Calculated properties

Task: estimate the HSE06 on r2SCAN geometries result for a Ga atom (bonded to 4 O; 3.18 Å from the defect) (the higher in coupling of 2 such) at interstitial H (charge +1; as a hydroxyl; nearest metals Zn at 2.5 Å, Zn at 2.5 Å, Zn at 2.5 Å, Ga at 3.2 Å and Ga at 3.2 Å) in amorphous multicomponent oxide with In, Ga and Zn cations in a mole ratio of 1:2:1 (remark: such values missed their lab check; a learned potential made the glass).
Answer: ⁷¹Ga quadrupolar coupling constant C_Q 14.4 MHz

Task: estimate the r2SCAN+rVV10 result for AlCl3 adsorbed on fluorinated wurtzite ZnO(10-10), with 11.9 F per nm² (coverage 0.75 per nm², intact) (remark: the surface is metastable, as it has a lower form; at best metastable, as a reacted form is lower in r2SCAN+rVV10; a bond of the surface opens).
Answer: surface deformation energy 2.44 eV, deformation energy of the adsorbate 1.16 eV, interaction energy between the distorted adsorbate and distorted surface -6.00 eV, change in nonlocal dispersion energy on adsorption -0.57 eV, zero-point energy change upon adsorption (ΔZPE) 0.05 eV and highest harmonic wavenumber of the adsorbate 792 cm^-1

Task: estimate the PBEsol ΔSCF on r2SCAN+rVV10 geometries result for a C atom (in C10H28N5Ta; bonded to N, and to 3 Ir of the surface) of reacted Ta(NMe2)5 (split into C10H28N5Ta (on Ir and O) and 2 × H (on Ir)) on Ir(111) with one fcc-bound O atom per four top-layer Ir atoms (2×2 periodicity) (coverage 0.98 per nm²) (remark: its lab check passed, but had no case like this; other products may be lower).
Answer: C 1s core-level binding energy relative to EF (calibrated against one experimental peak) 284.90 eV

Q: What does r2SCAN+rVV10 give for antipolar orthorhombic (Pbca) Hf0.5Zr0.5O2 doped with 3.12 cat.% Ca, charge-compensated by oxygen vacancies on 1.56% of the O sites (clamped to the polar phase's (111) plane at -2% biaxial strain, in its own lowest orientation, one quasi-random Zr16Hf15CaO63 cell)?
A: The mean atomic charge of Ca from Bader analysis is 1.57 e, the mean atomic charge of Hf from Bader analysis is 2.72 e, the mean atomic charge of Zr from Bader analysis is 2.68 e and the mean atomic charge of O from Bader analysis is -1.35 e.

Task: estimate the binary-encounter-Bethe (BEB) theory on Hartree-Fock orbitals with an ωB97M-V threshold result for gaseous Cu(O2CH) (name: (formato)copper) (remark: not checked against measurements; its ionization threshold is unsure; Hartree-Fock's electronic state may differ from DFT's).
Answer: peak electron-impact total ionization cross section (TICS) 7.90 Å² and electron impact energy at maximum σ_ion 110 eV

Q: What does HSE06 on r2SCAN geometries give for a Zn atom (bonded to 4 O at 1.91 to 2.07 Å) in a-InGaZnO4 at a low density of 4.75 g/cm³ (defect-free, quenched sample 7) (remark: such values missed their lab check; a learned potential made the glass)?
A: The zinc-67 quadrupolar coupling C_Q is -22.6 MHz.

Q: What does r2SCAN+rVV10 give for tricarbonyl(trimethylenemethane)ruthenium adsorbed on a full inhibitor layer of pivalic acid (bound by tBuCOOH + NH2* → C5H9O2* + NH3; 3.4 per nm²), less one molecule per cell, on amorphous Si3N4 with 4.3 NH2 and 4.3 NH per 100 Å² of surface (1.16 nm² cell) (remark: one patch of a glass that a learned potential made; the slab has a lower form)?
A: The nearest-neighbor distance from the molecule's O to surface H is 2.14 Å, the h(Ru) of the precursor above the uppermost heavy atom of the unperturbed layer is 0.2 Å and the net Bader charge of the adsorbed molecule is -0.01 e.

Task: estimate the B2GP-PLYP-D3(BJ)//ωB97X-D3(BJ) result for gaseous Cu(nacnac)(CO) (name: carbonyl(N,N'-dimethyl-2,4-pentanediiminato)copper) (remark: not checked against measurements; spin-contaminated).
Answer: vertical IP 7.00 eV and adiabatic IE 6.90 eV

Task: estimate the r2SCAN meta-GGA result for the C_Si–F_C complex in 4H-silicon carbide (4H polytype, charge +3, Cs symmetry, local vibrational mode: the highest of 2).
Answer: ν_harm 1020 cm^-1 and harmonic frequency with ¹³C substituted for ¹²C at the defect C atom 1000 cm^-1

Task: estimate the r2SCAN ΔSCF on r2SCAN+rVV10 geometries result for an N atom (bonded to 2 C, and to Hf of the surface) of intact adsorbed pyridine on clean monoclinic HfO2(-111) slab (coverage 0.76 per nm²) (remark: its lab check passed, but had no case like this).
Answer: N 1s XPS binding energy referred to the vacuum level of the surface before adsorption and calibrated to a single measured peak 405.30 eV

Task: estimate the DFT (PBEsol) result for an atomic H adsorbate on the (111)-oriented surface of copper (Cu) (space group Fm-3m, No. 225) (unreconstructed, with the B step (close-packed, with a triangular microfacet), on the vicinal (332) surface with terraces 11.7 Å wide, one H per 7.6 Å of step, with H in the terrace's middle, bonded to 2 Cu of the terrace) (remark: converged only to about 0.04 eV).
Answer: work-function shift Δφ with respect to the clean surface 0.04 eV

Task: estimate the r2SCAN+rVV10 result for SiH2(NHtBu)2 adsorbed on bare rutile SnO2(110) (coverage 0.58 per nm², intact) (remark: not checked against measurements; depends on the slab's thickness; at best metastable, as a reacted form is lower in r2SCAN+rVV10).
Answer: E_slab+ads − E_slab − E_ads,free -2.61 eV